{"formula": "dimerized Si(100) (2×1) with a single Cl chemisorbed on every dimer atom", "case": "one impact of a neutral 15 eV Ar atom, incident along the normal, aimed at a point 0.1 Å from the highest atom, which is Cl, on a line that passes 0.10 Å from Cl 1.9 Å above the top and 0.67 Å from Si at the top, slab at 0 K, at the moment of the greatest force on the projectile", "xc": "r2SCAN+rVV10 on r2SCAN geometries", "remark": "not checked against measurements; one trajectory, not a mean", "P.E. w.r.t. the resting slab and a non-interacting projectile [eV]": 8.33}
{"formula": "Bi-substituted rutile TiO2 (16-f.u. supercell, 2 Bi_Ti, 1 oxygen vacancy)", "case": "lowest arrangement found, stress-free, space group Cm, the ideal rutile cell's axes a ≤ b", "xc": "r2SCAN+rVV10", "remark": "this method missed its lab check; the rutile cell can't hold a distortion that may lower it; the cell is polar, so this may be a frozen ferroelectric's response; undoped rutile TiO2 comes out much too soft", "soft-mode frequency along the a axis [cm⁻¹]": 53, "frequency of the b-polarised soft phonon [cm⁻¹]": 53, "soft-mode frequency (E ∥ c) [cm⁻¹]": 53, "fraction of the a-axis ionic permittivity due to the soft mode": 0.11, "soft-mode fraction of the ionic dielectric constant along b": 0.11, "relative weight of the soft mode in the phonon part of the permittivity (E ∥ c)": 0.47}
{"formula": "amorphous SiO2 with 4.1 OH per nm²", "case": "WCl5 adsorbed, 1.45 nm² cell", "xc": "transition-state theory on optB88-vdW//r2SCAN+rVV10", "remark": "not checked against measurements; one patch of a glass that a learned potential made; the slab has a lower form", "molecular desorption activation energy from the local Arrhenius slope at 250 °C [eV]": 1.07, "log10 of the rate coefficient for molecular desorption in s⁻¹ at 150 °C": 5.3, "log10 of the rate coefficient for molecular desorption in s⁻¹ at 250 °C": 7.7, "log10 of the rate coefficient for molecular desorption in s⁻¹ at 350 °C": 9.4, "log10 of the rate coefficient for molecular desorption in s⁻¹ at 450 °C": 10.5}
{"formula": "W", "sg": "Im-3m", "case": "under a constant hydrostatic pressure of 4 GPa, in shear on (112) along [-1-11], other stresses relaxed, stress and strain counted from the hydrostatic state", "xc": "r2SCAN", "interatomic distance of the W-W neighbours stretched most by the load at 17.5% strain in shear [angstrom]": 3.447, "interatomic distance of the W-W neighbours stretched most by the load at 19.2% strain in shear [angstrom]": 3.479, "interatomic distance of the W-W neighbours stretched most by the load at 21% strain in shear [angstrom]": 3.511}
{"formula": "bare MgO(100)", "case": "reaction Mg* + Hdmae(g) → Mg(dmae)* + H* (on O) (dmae = 2-dimethylaminoethoxide) at a top Mg atom (originally bonded to 5 O), 1.41 nm² cell", "xc": "r2SCAN+rVV10", "remark": "not checked against measurements", "ligand-uptake reaction energy [eV]": -1.12}
{"formula": "H2O2-mediated cleavage of the Ti–N bond in aqueous solution (O–O bond preserved, oxidised titanium nitride surface modelled as a Ti(OH)3-NHTi(OH)3 cluster)", "case": "3 further explicit waters, etchant at 1 mol/L, a path on which the metal first binds the new group", "xc": "LC-ωPBE-D3(BJ)/SMD//B3LYP-D4", "remark": "this method missed its lab check; the change with temperature is unreliable; the metal has fewer neighbors than in many solids, so may react far more easily than its film; the metal may hold too few waters; ωB97M-V's barriers on metals are below measured ones; forms with a further bridge, which can be much lower, were left out", "log10(k_Eyring/s⁻¹) per bond at 80 °C with 1 mol/L etchant": 5.5}
{"formula": "isolated neutral K–Mn atom pair", "case": "lowest electronic state found, spin-unrestricted", "xc": "scalar-relativistic r2SCAN", "remark": "spin-contaminated, so the true ground state's may differ", "Nα − Nβ at R = 2.6 Å": 4, "Nα − Nβ at R = 2.8 Å": 4, "Nα − Nβ at R = 3 Å": 4}
{"formula": "an adlayer of OH on Si-terminated CoSi2(111)", "case": "1.12 nm² cell", "xc": "rev-vdW-DF2", "remark": "not checked against measurements; the surface itself rearranges", "integral formation energy per adsorbate at 13.5 nm⁻², H2O(g)/H2(g) references [eV]": -1.07}
{"formula": "isolated slab of 6 cation layers cleaved from bulk rutile TiO2 (P42/mnm) along the (100) plane", "case": "2×2 cell, with 3 HCl taken up on each face per 54 Å² cell", "xc": "r2SCAN on r2SCAN+rVV10 geometries", "remark": "not checked against measurements", "surface energy (mean of both faces, relative to the crystal and free HCl at 0 K) [J/m²]": 0.2, "reaction energy per HCl taken up by the bare film (negative if exothermic) [eV]": -0.798}
{"formula": "amorphous InGaZnO_x (In/Ga/Zn molar ratio 3/2/1)", "case": "Ga atom (neighbours O at 1.84, 1.86, 1.88 and 1.91 Å; H at 1.91 Å; nearest metal Zn at 2.87 Å; 1.91 Å from the defect) at interstitial H (charge 0; as H on metal; nearest metals Ga at 1.9 Å, In at 2.4 Å, In at 2.5 Å, In at 2.6 Å and Ga at 2.9 Å)", "xc": "HSE06 on r2SCAN geometries", "remark": "a learned potential made the glass; this form is never the stable one in HSE06", "s-like net spin within the atom's PAW radius [electrons]": -0.011, "p spin population ρp inside the atom's PAW sphere [electrons]": -0.007, "d component of the site-projected spin magnetisation (PAW sphere) [electrons]": 0.020}
{"formula": "Σ9 (114)[1-10] symmetric tilt grain boundary in bcc Fe", "xc": "RPBE", "remark": "not checked against measurements", "work of separation per unit area [J/m²]": 3.19}
{"formula": "oxidative addition Rh(CH2CHCH2)(CO)2(g) + CH3CH2I(g) → Rh(CH2CHCH2)(C2H5)I(CO)2(g)", "xc": "ωB97X-D3(BJ)", "Hirshfeld partial charge on the Rh atom of the first reactant [e]": 0.16, "C–I interatomic distance for the bond undergoing reaction in the second reactant [angstrom]": 2.13, "Mayer bond order of the second reactant's reacting carbon–iodine bond": 1.03, "C Hirshfeld charge (reaction site, second reactant) [e]": -0.08}